Computed values

Rh(hfac)(CO)2* → Rh(CO)2* + hfac* on the Rh(100) surface, hfac: hexafluoroacetylacetonate
functional: optB88-vdW//rev-vdW-DF2
remark: this method puts whole depositions too far uphill
reaction energy E_rxn, non-interacting separate adsorbates: 0.10 eV

amorphous SiO2 of ordinary density, built by bond switching, reaction Si-O + HBr → Si-Br + H-O of one molecule with one Si-O bond, at one 1.64 Å bond picked for a low transition state, with the attacked Si bonded to 4 O, and the leaving O to 2 Si at an angle of 113° to the bond
functional: rev-vdW-DF2 on r2SCAN+rVV10 geometries
remark: the same calculation in r2SCAN+rVV10 missed its lab check on reaction energies; the glass is a bond-switching model
energy of reaction from the separated gas molecule and glass, negative when energetically favored: 0.55 eV

dissociation of adsorbed AlH(CH3)2 into adsorbed Al(CH3)2 and H on Al/Sc-terminated Al3Sc(111) with 8.6 preadsorbed Cl atoms per nm², cell cross-section 1.16 nm^2
functional: optB88-vdW//rev-vdW-DF2
remark: this method puts whole depositions too far uphill; the layer rearranges into a higher form than its reference, and a lower one may exist
reaction energy E_rxn, non-interacting separate adsorbates: -0.36 eV

hydrogen-terminated germanium (111) with one Ge-H bond per top-layer atom, etch step (*Ge)GeH3 + *Ge-H → *Ge + *Ge + GeH4(g) (GeH4 leaving, with a neighbour's H; once the site has reacted with 2 H2), supercell cross-section 1.25 nm²
functional: rev-vdW-DF2//r2SCAN+rVV10
remark: r2SCAN+rVV10 missed its lab check on desorption; may include the relief of strain in an etched pit
reaction energy to separated products: 0.58 eV
E_des of the gaseous product: 0.21 eV

CH3OH(a) → CH3(a) + OH(a) on Mo(321) precovered with 1.2 × 10¹⁴ C6H6/cm², cell cross-section 1.67 nm^2
functional: RPBE//rev-vdW-DF2
remark: not checked against measurements
reaction energy E_rxn, non-interacting separate adsorbates: -2.11 eV

the reaction CH2OH* → HCHO* + H* on N-terminated ε-TaN(10-11)
functional: optB88-vdW//rev-vdW-DF2
remark: not checked against measurements
reaction energy E_rxn, non-interacting separate adsorbates: -1.85 eV

SiH3CH3(ads) → SiH2CH3(ads) + H(ads) on Si-terminated Mo3Si(110), PF3-precovered at 3.7 nm⁻², cell cross-section 1.35 nm^2
functional: rev-vdW-DF2
remark: not checked against measurements; the layer rearranges into a higher form than its reference, and a lower one may exist
reaction energy E_rxn, non-interacting separate adsorbates: -0.08 eV

the reaction Ti(Cp)* + H* → Ti* + CpH* on Si/Ti-terminated Ti5Si3(0001)
functional: optB88-vdW//rev-vdW-DF2
remark: this method puts whole depositions too far uphill; the program warned about an electronic state
reaction energy E_rxn, non-interacting separate adsorbates: 2.03 eV

surface reaction Pt(CO)* ⟶ Pt* + CO* over Si-terminated PtSi (011) (b < a < c) bearing 15.8 Si per nm² of precoverage, cell cross-section 1.58 nm^2
functional: rev-vdW-DF2
remark: this method puts whole depositions too far uphill; the surface itself rearranges; the search may have missed a lower arrangement of the layer
reaction energy E_rxn, non-interacting separate adsorbates: 0.54 eV

hydrogen-terminated silicon (110) with one Si-H bond per top-layer atom, etch step (*Si)(*SiH)SiF2 + HF(g) + HF(g) → (*Si)SiF3 + *SiH2 + HF(g) (HF breaking the Si-Si chain bond, with a second HF as the proton's relay; once the site has reacted with 1 HF), supercell cross-section 1.25 nm²
functional: rev-vdW-DF2//r2SCAN+rVV10
remark: not checked against measurements; other bonds change too
ΔE_rxn with reactants and products at infinite separation: -0.58 eV
energy change on forming the adsorbed products from the separated reactants: -0.87 eV
E_des of the gaseous product: 0.29 eV

reaction SiHCl3* → SiHCl2* + Cl* on Si-terminated IrSi(011) (axes b < a < c) precovered with 2.5 CH2CHCH2 per nm², cell cross-section 1.57 nm^2
functional: RPBE//rev-vdW-DF2
remark: not checked against measurements
reaction energy E_rxn, non-interacting separate adsorbates: -0.18 eV

reaction Ni(iPr-dad)* → Ni* + iPr-dad* on Al-terminated NiAl(100), iPr-dad: 1,4-diisopropyl-1,4-diazabutadiene
functional: r2SCAN+rVV10//rev-vdW-DF2
remark: this method puts whole depositions too far uphill
reaction energy E_rxn, non-interacting separate adsorbates: -0.23 eV